First-principles data

Q: What does hybrid DFT (HSE06) give for a vacancy on the Ge sublattice neighboring a vacancy on the Ge sublattice in zinc-blende SiGe (space group F-43m) (an ordered alloy, net spin 1 μB at charge -1 and 0 μB at charge -2) (remark: the same atoms are lower as another defect)?
A: The offset ΔQ of the potential energy curve minima for charge states -1 and -2 is 3.08 amu^½ Å and the largest atomic displacement between the -1 and -2 charge states is 0.31 angstrom.

Q: What does hybrid DFT (HSE06) give for near-interfacial C_i defect in an a-Al2O3/a-InGaZn4O7 stack (1.3 Å into the amorphous Al2O3 from interface 2, bonded to 2 O + 1 Zn at charge +2, bonded to 1 Al + 1 In + 2 O at charge 0) (remark: one site in one model; one charge is only metastable; includes a wider rearrangement of the stack; not converged with the cell's size; its depth differs with its charge; this method missed its lab check; includes rebonding)?
A: The total mass-weighted displacement, +2/0 is 25.0 amu^½ Å.

Q: What does DD-r2SCAN give for a vacancy on the As sublattice neighboring Se at the As position in gallium arsenide (net spin 0 μB at charge 0 and 1 μB at charge -1) (remark: one charge is never the lowest (negative U); the same atoms are lower as another defect; it has rearranged away from the named sites)?
A: The offset ΔQ of the potential energy curve minima for charge states 0 and -1 is 17.82 amu^½ Å and the largest atomic displacement between the 0 and -1 charge states is 1.82 angstrom.

Task: estimate the hybrid DFT (HSE06) result for Os at the Ti position in rutile titanium dioxide (space group P4_2/mnm) (net spin 1 μB at charge -1 and 0 μB at charge -2) (remark: the spin is unsure; depends on the cell's size).
Answer: offset ΔQ of the potential energy curve minima for charge states -1 and -2 3.23 amu^½ Å and largest atomic displacement between the -1 and -2 charge states 0.16 angstrom

Task: estimate the hybrid DFT (HSE06) result for vanadium at the Si position in sinoite (disilicon dinitride oxide) (net spin 1 μB at charge 0 and 2 μB at charge -1).
Answer: offset ΔQ of the potential energy curve minima for charge states 0 and -1 1.47 amu^½ Å and largest atomic displacement between the 0 and -1 charge states 0.18 angstrom

Q: What does HISS give for a vacancy on the O sublattice neighboring Sc at the Hf position in HZO (space group Pc) (on the O site with 2 Hf + 2 Zr neighbours at a mean 2.19 Å, net spin 0 μB at charge -1 and 1 μB at charge -2) (remark: the pair isn't bound at some charges)?
A: The offset ΔQ of the potential energy curve minima for charge states -1 and -2 is 2.04 amu^½ Å and the largest atomic displacement between the -1 and -2 charge states is 0.12 angstrom.

Task: estimate the DD-r2SCAN result for Ti at the Al position in aluminum arsenide (net spin 0 μB at charge +1 and 1 μB at charge 0).
Answer: offset ΔQ of the potential energy curve minima for charge states +1 and 0 1.36 amu^½ Å and largest atomic displacement between the +1 and 0 charge states 0.06 angstrom

Task: estimate the DD-r2SCAN result for Ge on Ga's site next to Mn on Ga's site in wurtzite GaN (space group P63mc) (net spin 4 μB at charge +1 and 5 μB at charge 0).
Answer: offset ΔQ of the potential energy curve minima for charge states +1 and 0 1.28 amu^½ Å and largest atomic displacement between the +1 and 0 charge states 0.16 angstrom